When MgNiF4 [I41md] is calculated with r2SCAN+U and HSE06, the highest infrared-active longitudinal optical mode frequency is 590 cm-1.
When orthorhombic Ba$_{2}$HfSeS$_{3}$ [No. 71] is calculated with r2SCAN and r2SCAN+rVV10, the highest infrared-active longitudinal optical mode frequency is 420 cm-1.
When monoclinic Na$_{5}$NbO$_{5}$ [No. 15] is calculated with r2SCAN, the highest infrared-active longitudinal optical mode frequency is 751 cm-1.
We ran r2SCAN on rhombohedral BaZnCr$_{2}$O$_{8}$ [No. 148] and found that its highest infrared-active longitudinal optical mode frequency is 988 cm-1.
We ran r2SCAN on rhombohedral MgGa$_{2}$TiO$_{6}$ [No. 146] and found that its highest infrared-active longitudinal optical mode frequency is 763 cm-1.
We ran r2SCAN and r2SCAN+rVV10 on trigonal Nb$_{3}$SBr$_{7}$ [No. 156] and found that its highest infrared-active longitudinal optical mode frequency is 438 cm-1.
We ran r2SCAN on RbAlSiO4 [Pna21] and found that its highest infrared-active longitudinal optical mode frequency is 1170 cm-1.
We ran r2SCAN+U and HSE06 on CrTaO4 [I41md] and found that its highest infrared-active longitudinal optical mode frequency is 817 cm-1.
When tetragonal Na$_{2}$CaP$_{4}$O$_{12}$ [No. 125] is calculated with r2SCAN, the highest infrared-active longitudinal optical mode frequency is 1354 cm-1.
When orthorhombic Na$_{2}$HPO$_{3}$·5H$_{2}$O [No. 31] is calculated with r2SCAN and r2SCAN+rVV10, the highest infrared-active longitudinal optical mode frequency is 3603 cm-1.
We ran r2SCAN and r2SCAN+rVV10 on triclinic SbSeS$_{5}$ [No. 1] and found that its highest infrared-active longitudinal optical mode frequency is 492 cm-1.
We ran r2SCAN on monoclinic Sr$_{2}$ZnUO$_{6}$ [No. 14] and found that its highest infrared-active longitudinal optical mode frequency is 674 cm-1.
When tetragonal AgAlSiO$_{4}$ [No. 82] is calculated with r2SCAN, the highest infrared-active longitudinal optical mode frequency is 1069 cm-1.
When monoclinic GeAs [C2/m] is calculated with r2SCAN and r2SCAN+rVV10, the highest infrared-active longitudinal optical mode frequency is 302 cm-1.
When orthorhombic Ca$_{2}$CdAs$_{2}$ [No. 36] is calculated with r2SCAN and r2SCAN+rVV10, the highest infrared-active longitudinal optical mode frequency is 254 cm-1.
We ran r2SCAN on tetragonal Ba$_{2}$Zn$_{3}$As$_{2}$O$_{2}$ [No. 139] and found that its highest infrared-active longitudinal optical mode frequency is 409 cm-1.